Simulation summary

MgVCo₂ [P4/mmm, No. 123], point defect Va_Mg⁰, 32 atoms per supercell
functional: r2SCAN
remark: doubtful
mean outward displacement of first-shell atoms from the defect site: -0.021 Å
maximum atomic displacement in the host lattice: 0.122 Å

CaPdGe (010) [P2₁/c, No. 14], d_slab = 11.4 Å
functional: LDA
density of electronic states g(E) within roughly 0.2 eV on either side of the Fermi level: 0.497 states/eV per atom

SnGeSe₂, 2D slab
functional: r2SCAN
EA: 3.33 eV

Mn₆Ge₂P (101̄0) [P6̄2m, No. 189], d_slab = 21.9 Å
functional: r2SCAN+rVV10
WF: 4.34 eV

MgSc₄PtCu₂ (101̄0) [R3̄m, No. 166], d_slab = 6.7 Å
functional: WC
WF: 2.70 eV

CaPtAl [Pbcm], (010) surface, 7.5 Å film
functional: BEEF-vdW
remark: doubtful: it includes the strain energy of another functional's geometry
γ_surf: 1.19 J/m²

CuSnSb (112̄0) [P3m1, No. 156], d_slab = 10.1 Å
functional: HSE06
calculated E_gap: 0.00 eV

Ba2Au5Ga [I4mm], (100) surface, 16.3 Å film
functional: HSE06
WF: 3.76 eV